First-principles data

According to RPBE on rescaled PBEsol geometries, a free-standing 1.26 nm diameter [111] nanowire of CoAl in Pm-3m (54 atoms per repeat, as Al27Co27) (remark: not checked against measurements) has an excess energy with respect to bulk at 0 K of 0.512 eV per atom and an energy relative to bulk, normalised to the nominal surface area (T = 0 K) of 2.22 J m-2.
At the r2SCAN molecular dynamics level, the recoil ejection of Cl from the surface of bare TiN(100) + 5.6 Cl/nm² (topmost Cl, bonded to 1 surface Ti atom, initial velocity along the outward normal, 0.71 nm² supercell, T = 0 K) (remark: not checked against measurements; the fragment may still share charge with the slab where its flight was stopped; from the kinematics of one elastic head-on hit from behind, so not a sputtering threshold) shows a He ion energy required to give the threshold recoil in a head-on elastic collision of 11.6 eV, a Ne ion energy required to give the threshold recoil in a head-on elastic collision of 4.56 eV, an Ar ion energy required to give the threshold recoil in a head-on elastic collision of 4.24 eV, a Kr ion energy required to give the threshold recoil in a head-on elastic collision of 5.05 eV, a Xe ion energy required to give the threshold recoil in a head-on elastic collision of 6.30 eV and an electron energy at which the maximum energy transfer T_max equals the threshold recoil energy of 64.2 keV.
At the PBE0-D3(BJ) level, the gas-phase reaction Hf(OtBu)4 → Hf(OH)(OtBu)3 + Me2C=CH2 (remark: not checked against measurements) shows a ΔH_rxn at 298 K of 78.1 kJ mol⁻¹ and a reaction entropy ΔSr (298 K, 1 bar) of 178 J/(mol K).
According to r2SCAN with semicore states, an O atom (bonded to 2 In and 1 Ga at 1.93 to 2.21 Å) in amorphous indium gallium oxide with an atomic In:Ga ratio of 1:1 (quenched structure 4, no defects) (remark: such values missed their lab check; a learned potential made the glass) has a ¹⁷O NMR quadrupolar coupling parameter C_Q of 6.15 MHz.
At the scalar-relativistic r2SCAN level, a two-atom system of uncharged Li and Kr in free space (lowest-energy state found, zero impact parameter, as a function of c.m. collision energy) (remark: not checked against measurements) shows a closest-approach distance at 1000 eV of 0.2914 Å and a closest-approach distance at 3000 eV of 0.1702 Å.
According to RPBE, a 3-atom W cluster on W(110), with half a layer of O in threefold hollows (2×1) (lowest-energy structure found, surface reactions included) (remark: the same calculation in r2SCAN+rVV10 missed its lab check; it reacts with the surface, and a lower structure may well be missing) has an energy gain per atom on clustering of isolated adatoms (positive if clustering is favorable) of 1.32 eV, an energy per atom above the bulk-metal reference of 0.88 eV and an average binding energy per atom of the supported cluster, free-atom reference (positive = bound) of 6.78 eV.
According to rev-vdW-DF2, AlBr3* → AlBr2* + Br* on the Al-terminated Al3Ti(110) surface has a TS Al···Br distance (bond cleavage) of 3.06 Å, a TS imaginary mode frequency with a frozen slab (absolute value) of 47 cm-1, a q_ads(TS), net Bader charge of -1.39 e and a zero-point vibrational energy correction to the forward reaction barrier of -0.01 eV.
According to optB88-vdW//rev-vdW-DF2, the reaction Si2* → 2 Si* on Si-terminated CoSi2(111) (remark: not checked against measurements) has a ΔE of reaction with adsorbates at infinite separation of -0.35 eV.